{"compound": "Ru(0001)/double-layer graphene coincidence interface containing Mo", "system": "most stable site, one solute atom per 0.82 nm², matched at 13:16 surface cells, rotated by 13.9°, graphene strained by -1% and -1%", "method": "r2SCAN+rVV10", "remark": "an idealized interface, with no sites tried inside the graphene", "Hirshfeld magnetic moment on the Mo solute atom [μB]": 0.00}